Calculated properties

At the r²SCAN+rVV10 + harmonic transition-state theory on rescaled rev-vdW-DF2 geometries and vibrations level, migration of the H atom deeper into NiAl at its Al-terminated (100) surface (1.5 H atoms/nm², from its most stable site up to 2.15 Å deep to that 2.15 to 4.3 Å deep, no tunneling) (remark: not checked against measurements) shows a common logarithm of the first-order rate constant (s⁻¹) at 200 °C of 7.9, a common logarithm of the first-order rate constant (s⁻¹) at 300 °C of 8.8 and a common logarithm of the first-order rate constant (s⁻¹) at 400 °C of 9.5.

At the r²SCAN+rVV10 + harmonic transition-state theory on rescaled rev-vdW-DF2 geometries and vibrations level, inward diffusion of O at the Ru(10-11) surface (the most weakly bound atom of an adsorbed layer of 4.5 O atoms/nm² (3 per cell), with the others left on the surface, from its most stable site up to 2.15 Å deep to that 2.15 to 4.3 Å deep) (remark: not checked against measurements) shows a common logarithm of the first-order rate constant (s⁻¹) at 200 °C of -16.4, a common logarithm of the first-order rate constant (s⁻¹) at 300 °C of -11.3 and a common logarithm of the first-order rate constant (s⁻¹) at 400 °C of -7.6.

At the r²SCAN+rVV10 + harmonic transition-state theory on rescaled rev-vdW-DF2 geometries and vibrations level, outward diffusion of F at the Si-terminated IrSi(011) surface (axes b < a < c, the most weakly bound atom of an adsorbed layer of 5.1 F atoms/nm² (4 per cell), with the others left on the surface, from its most stable site 2.15 to 4.3 Å deep to that up to 2.15 Å deep) (remark: not checked against measurements; a whole plane shifted sideways, so it may depend on the slab's size) shows a common logarithm of the first-order rate constant (s⁻¹) at 200 °C of 5.3, a common logarithm of the first-order rate constant (s⁻¹) at 300 °C of 6.6 and a common logarithm of the first-order rate constant (s⁻¹) at 400 °C of 7.6.

At the BEEF-vdW + harmonic transition-state theory on rescaled rev-vdW-DF2 geometries and vibrations level, H migration at Mo(110) (toward the bulk) (the most weakly bound atom of an adsorbed layer of 10.7 H atoms/nm² (6 per cell), with the others left on the surface, from its most stable site on the surface to that up to 2.15 Å deep, no tunneling) (remark: not checked against measurements; rough, as the saddle is mainly a motion of other atoms; the saddle leads to a state with another adatom moved) shows a common logarithm of the first-order rate constant (s⁻¹) at 200 °C of 0.9, a common logarithm of the first-order rate constant (s⁻¹) at 300 °C of 3.0 and a common logarithm of the first-order rate constant (s⁻¹) at 400 °C of 4.5.

At the rev-vdW-DF2 + harmonic transition-state theory level, O migration at Ti(0001) (toward the bulk) (1.9 O atoms/nm², from its most stable site up to 2.15 Å deep to that 2.15 to 4.3 Å deep) (remark: this method missed its lab check; magnetic, but relaxed without spin; a lower route may have been missed) shows a common logarithm of the first-order rate constant (s⁻¹) at 200 °C of -2.4, a common logarithm of the first-order rate constant (s⁻¹) at 300 °C of 0.4 and a common logarithm of the first-order rate constant (s⁻¹) at 400 °C of 2.3.

At the transition-state theory on PBE0-D3(BJ) with Lindemann falloff level, the gas-phase reaction Al(CH3)Br2 → AlBr + CH3Br (remark: the same calculation in ωB97M-V missed its lab check on main-group rates) shows a log10 k(T, p) in s⁻¹ for T = 300 °C, p = 100 Pa, bath gas N2 of -22.9.

According to RPBE + harmonic transition-state theory on rescaled rev-vdW-DF2 geometries and vibrations, outward diffusion of N at the Si/Ti-terminated Ti5Si3(0001) surface (2.1 N atoms/nm², from its most stable site up to 2.15 Å deep to that on the surface) (remark: not checked against measurements) has a common logarithm of the first-order rate constant (s⁻¹) at 200 °C of -7.9, a common logarithm of the first-order rate constant (s⁻¹) at 300 °C of -4.2 and a common logarithm of the first-order rate constant (s⁻¹) at 400 °C of -1.6.

At the r²SCAN+rVV10 + harmonic transition-state theory on rescaled rev-vdW-DF2 geometries and vibrations level, out-diffusion of H at the tetragonal MoSi2(110) surface terminated by both Mo and Si (1.9 H atoms/nm², from its most stable site up to 2.15 Å deep to that on the surface, no tunneling) (remark: not checked against measurements) shows a common logarithm of the first-order rate constant (s⁻¹) at 200 °C of 11.1, a common logarithm of the first-order rate constant (s⁻¹) at 300 °C of 11.5 and a common logarithm of the first-order rate constant (s⁻¹) at 400 °C of 11.7.

At the BEEF-vdW + harmonic transition-state theory on rescaled rev-vdW-DF2 geometries and vibrations level, outdiffusion of atomic hydrogen at the aluminum/ruthenium-terminated RuAl(110) surface (the most weakly bound atom of an adsorbed layer of 10.5 H atoms/nm² (8 per cell), with the others left on the surface, from its most stable site up to 2.15 Å deep to that on the surface, no tunneling) (remark: not checked against measurements) shows a common logarithm of the first-order rate constant (s⁻¹) at 200 °C of 13.0, a common logarithm of the first-order rate constant (s⁻¹) at 300 °C of 13.1 and a common logarithm of the first-order rate constant (s⁻¹) at 400 °C of 13.1.

At the r²SCAN+rVV10 + harmonic transition-state theory on rescaled rev-vdW-DF2 geometries and vibrations level, outward diffusion of O at the stepped Ir(211) surface (the most weakly bound atom of an adsorbed layer of 15.1 O atoms/nm² (11 per cell), with the others left on the surface, from its most stable site 2.15 to 4.3 Å deep to that up to 2.15 Å deep) (remark: not checked against measurements) shows a common logarithm of the first-order rate constant (s⁻¹) at 200 °C of -6.1, a common logarithm of the first-order rate constant (s⁻¹) at 300 °C of -2.7 and a common logarithm of the first-order rate constant (s⁻¹) at 400 °C of -0.3.

According to rev-vdW-DF2 + harmonic transition-state theory, the inward C diffusion step at the NiSi(010) surface terminated by Ni and Si (axes b < a < c, 1.7 C atoms/nm², from its most stable site on the surface to that up to 2.15 Å deep) (remark: not checked against measurements; the saddle leads to a state with a displaced host atom) has a common logarithm of the first-order rate constant (s⁻¹) at 200 °C of -0.9, a common logarithm of the first-order rate constant (s⁻¹) at 300 °C of 1.5 and a common logarithm of the first-order rate constant (s⁻¹) at 400 °C of 3.3.

According to BEEF-vdW + harmonic transition-state theory on rescaled rev-vdW-DF2 geometries and vibrations, outdiffusion of atomic oxygen at the cobalt/silicon-terminated CoSi2(110) surface (the most weakly bound atom of an adsorbed layer of 9.9 O atoms/nm² (8 per cell), with the others left on the surface, from its most stable site 2.15 to 4.3 Å deep to that up to 2.15 Å deep) (remark: not checked against measurements) has a common logarithm of the first-order rate constant (s⁻¹) at 200 °C of 6.2, a common logarithm of the first-order rate constant (s⁻¹) at 300 °C of 7.4 and a common logarithm of the first-order rate constant (s⁻¹) at 400 °C of 8.2.

At the BEEF-vdW + harmonic transition-state theory on rescaled rev-vdW-DF2 geometries and vibrations level, the inward N diffusion step at the TiSi(210) surface terminated by Si and Ti (axes b < c < a, 1.0 N atoms/nm², from its most stable site up to 2.15 Å deep to that 2.15 to 4.3 Å deep) (remark: not checked against measurements) shows a common logarithm of the first-order rate constant (s⁻¹) at 200 °C of -2.2, a common logarithm of the first-order rate constant (s⁻¹) at 300 °C of 0.4 and a common logarithm of the first-order rate constant (s⁻¹) at 400 °C of 2.3.

According to transition-state theory on r²SCAN+rVV10, the reaction Si-N + H2S → Si-SH + H-N of one molecule with one Si-N bond in amorphous SiOCN with 11 at.% H (Si40O40N18C10H14 model) (at one 1.74 Å bond picked for a low transition state, with the attacked Si bonded to 1 O, 1 N and 2 C, and the leaving N to 1 H and 2 Si at angles of 113° and 121° to the bond) (remark: not checked against measurements; the glass is a bond-switching model; may be several orders of magnitude too high; rough, as the saddle's unstable mode wasn't resolved; the attacked bond doesn't fully break; no tunnelling or back reaction) has a log10(k/s⁻¹) at 25 °C, with the molecule already next to the bond of -0.6 and a lg r at 25 °C (reaction frequency r per bond in s⁻¹, gas uptake equilibrated at 1 bar) of -2.0.

According to transition-state theory on r²SCAN+rVV10, the reaction Si-O + H2 → Si-H + H-O of one molecule with one Si-O bond in amorphous ZrSiO4 (at one 1.67 Å bond picked as typical, with the attacked Si bonded to 4 O, and the leaving O to 1 Si and 2 Zr at angles of 126° and 129° to the bond) (remark: not checked against measurements; a learned potential made the glass; may be several orders of magnitude too high; the search is unsure in glasses with a metal; includes the molecule's move from another atom, where it may react more easily; no tunnelling or back reaction) has a log10(k/s⁻¹) at 25 °C, with the molecule already next to the bond of -26.7.

According to BEEF-vdW + harmonic transition-state theory on rescaled rev-vdW-DF2 geometries and vibrations, inward diffusion of S at the Ta(110) surface (1.6 S atoms/nm², from its most stable site on the surface to that up to 2.15 Å deep) (remark: not checked against measurements; the saddle leads to a state with a displaced host atom) has a common logarithm of the first-order rate constant (s⁻¹) at 200 °C of -24.7, a common logarithm of the first-order rate constant (s⁻¹) at 300 °C of -18.2 and a common logarithm of the first-order rate constant (s⁻¹) at 400 °C of -13.7.

At the transition-state theory on r²SCAN+rVV10 level, the reaction Al-O + H2 → Al-H + H-O of one molecule with one Al-O bond in amorphous phase of LaAlO3 (at one 1.76 Å bond picked for a low transition state, with the attacked Al bonded to 4 O, and the leaving O to 1 Al and 3 La at angles of 84°, 123° and 131° to the bond) (remark: not checked against measurements; a learned potential made the glass; other bonds change too; may be several orders of magnitude too high; the search is unsure in glasses with a metal; includes the molecule's move from another atom, where it may react more easily; the attacked bond doesn't fully break; a higher saddle may lie on the way; no tunnelling or back reaction) shows a log10(k/s⁻¹) at 25 °C, with the molecule already next to the bond of -1.0.

According to rev-vdW-DF2 + harmonic transition-state theory, bulkward diffusion of Cl at δ-Ni2Si(100) (Ni termination) (axes b < a < c, 1.9 Cl atoms/nm², from its most stable site on the surface to that 2.15 to 4.3 Å deep) (remark: not checked against measurements; a whole plane shifted sideways, so it may depend on the slab's size; the saddle leads to a state with a displaced host atom) has a common logarithm of the first-order rate constant (s⁻¹) at 200 °C of -66.5, a common logarithm of the first-order rate constant (s⁻¹) at 300 °C of -52.7 and a common logarithm of the first-order rate constant (s⁻¹) at 400 °C of -43.1.

At the rev-vdW-DF2 + harmonic transition-state theory level, migration of the H atom from a deeper site toward the Sc-terminated (010) surface of ScSi (axes c < a < b, the most weakly bound atom of an adsorbed layer of 10.3 H atoms/nm² (6 per cell), with the others left on the surface, from its most stable site 2.15 to 4.3 Å deep to that up to 2.15 Å deep, no tunneling) (remark: not checked against measurements) shows a common logarithm of the first-order rate constant (s⁻¹) at 200 °C of 3.8, a common logarithm of the first-order rate constant (s⁻¹) at 300 °C of 5.4 and a common logarithm of the first-order rate constant (s⁻¹) at 400 °C of 6.5.

At the transition-state theory on r²SCAN+rVV10 level, the reaction Ge-Se + H2 → Ge-H + H-Se of one molecule with one Ge-Se bond in amorphous phase of GeSe (at one 2.4 Å bond picked as typical, with the attacked Ge bonded to 2 Se and 2 Ge, and the leaving Se to 2 Ge at an angle of 96° to the bond) (remark: not checked against measurements; a learned potential made the glass; may be several orders of magnitude too high; no tunnelling or back reaction) shows a log10(k/s⁻¹) at 25 °C, with the molecule already next to the bond of -21.6 and a lg r at 25 °C (reaction frequency r per bond in s⁻¹, gas uptake equilibrated at 1 bar) of -28.4.

At the transition-state theory on r²SCAN+rVV10 level, the reaction Si-Si + NH3 → Si-NH2 + H-Si of one molecule with one Si-Si bond in a-SiO_x with x = 1.75 (simulation cell: Si40O70) (at one 2.3 Å bond picked for a low product, with the attacked Si bonded to 3 O and 1 Si, and the leaving Si to 3 O and 1 Si at angles of 110°, 110° and 111° to the bond) (remark: not checked against measurements; the glass is a bond-switching model; other bonds change too; may be several orders of magnitude too high; no tunnelling or back reaction) shows a log10(k/s⁻¹) at 25 °C, with the molecule already next to the bond of -23.1 and a lg r at 25 °C (reaction frequency r per bond in s⁻¹, gas uptake equilibrated at 1 bar) of -31.4.

At the BEEF-vdW + harmonic transition-state theory on rescaled rev-vdW-DF2 geometries and vibrations level, H migration at Rh(100) (toward the bulk) (the most weakly bound atom of an adsorbed layer of 10.4 H atoms/nm² (6 per cell), with the others left on the surface, from its most stable site on the surface to that up to 2.15 Å deep, no tunneling) (remark: not checked against measurements; the saddle leads to a state with another adatom moved) shows a common logarithm of the first-order rate constant (s⁻¹) at 200 °C of 2.7, a common logarithm of the first-order rate constant (s⁻¹) at 300 °C of 4.5 and a common logarithm of the first-order rate constant (s⁻¹) at 400 °C of 5.8.

At the transition-state theory on r²SCAN+rVV10 level, the reaction Si-O + NH3 → Si-NH2 + H-O of one molecule with one Si-O bond in amorphous phase of CaMgSi2O6 (at one 1.65 Å bond picked for a low product, with the attacked Si bonded to 4 O, and the leaving O to 1 Si and 2 Mg at angles of 113° and 125° to the bond) (remark: not checked against measurements; a learned potential made the glass; other bonds change too; the search is unsure in glasses with a metal; includes the molecule's move from another atom, where it may react more easily; no tunnelling or back reaction) shows a log10(k/s⁻¹) at 400 °C, with the molecule already next to the bond of -4.5 and a log10(k/s⁻¹) at 900 °C, with the molecule already next to the bond of 2.5.

According to BEEF-vdW + harmonic transition-state theory on rescaled rev-vdW-DF2 geometries and vibrations, inward diffusion of N at the C49-TiSi2(021) surface terminated by Si (axes a < c < b, 1.2 N atoms/nm², from its most stable site up to 2.37 Å deep to that 2.37 to 4.73 Å deep) (remark: not checked against measurements; the real surface would probably be partly covered by its own adatoms) has a common logarithm of the first-order rate constant (s⁻¹) at 200 °C of -3.4, a common logarithm of the first-order rate constant (s⁻¹) at 300 °C of -0.5 and a common logarithm of the first-order rate constant (s⁻¹) at 400 °C of 1.5.

According to transition-state theory on r²SCAN+rVV10, the reaction Si-O + CH3OH → Si-OCH3 + H-O of one molecule with one Si-O bond in a-SiOC (9 at.% C, H-free, Si42C10O64 supercell) (at one 1.68 Å bond picked for a low product, with the attacked Si bonded to 3 O and 1 C, and the leaving O to 2 Si at an angle of 125° to the bond) (remark: not checked against measurements; the glass is a bond-switching model; may be several orders of magnitude too high; no tunnelling or back reaction) has a log10(k/s⁻¹) at 25 °C, with the molecule already next to the bond of 8.8 and a lg r at 25 °C (reaction frequency r per bond in s⁻¹, gas uptake equilibrated at 1 bar) of 8.8.

According to transition-state theory on r²SCAN+rVV10, the reaction Si-CH3 + HBr → Si-Br + CH4 of one molecule with one Si-CH3 bond in Si30C10O55H30 model of organosilicate glass (SiCOH) with a methyl-to-silicon ratio of 1:3 (at one 1.83 Å bond picked for a low transition state, with the attacked Si bonded to 3 O and 1 C, and the leaving C to 3 H and 1 Si at angles of 110°, 110° and 112° to the bond) (remark: not checked against measurements; the glass is a bond-switching model; may be several orders of magnitude too high; no tunnelling or back reaction) has a log10(k/s⁻¹) at 25 °C, with the molecule already next to the bond of -15.2 and a lg r at 25 °C (reaction frequency r per bond in s⁻¹, gas uptake equilibrated at 1 bar) of -19.3.

According to BEEF-vdW + harmonic transition-state theory on rescaled rev-vdW-DF2 geometries and vibrations, C out-diffusion at the W(100) surface (1.2 C atoms/nm², from its most stable site up to 2.15 Å deep to that on the surface) (remark: the same calculation in rev-vdW-DF2 missed its lab check) has a common logarithm of the first-order rate constant (s⁻¹) at 200 °C of 6.5, a common logarithm of the first-order rate constant (s⁻¹) at 300 °C of 7.7 and a common logarithm of the first-order rate constant (s⁻¹) at 400 °C of 8.5.

At the BEEF-vdW + harmonic transition-state theory on rescaled rev-vdW-DF2 geometries and vibrations level, outward diffusion of B at the Cu(110) surface (1.8 B atoms/nm², from its most stable site 2.15 to 4.3 Å deep to that up to 2.15 Å deep) (remark: not checked against measurements) shows a common logarithm of the first-order rate constant (s⁻¹) at 200 °C of 8.8, a common logarithm of the first-order rate constant (s⁻¹) at 300 °C of 9.6 and a common logarithm of the first-order rate constant (s⁻¹) at 400 °C of 10.2.

According to rev-vdW-DF2 + harmonic transition-state theory, P out-diffusion at the Pt(111) surface (2.1 P atoms/nm², from its most stable site up to 2.15 Å deep to that on the surface) (remark: not checked against measurements; the highest saddle may be that of a move along the surface) has a common logarithm of the first-order rate constant (s⁻¹) at 200 °C of 8.5, a common logarithm of the first-order rate constant (s⁻¹) at 300 °C of 9.3 and a common logarithm of the first-order rate constant (s⁻¹) at 400 °C of 9.8.